Calculated properties

* TiK2S3 (space group Cmcm, no. 63): r2SCAN+rVV10 volume 25.9 Å³ per atom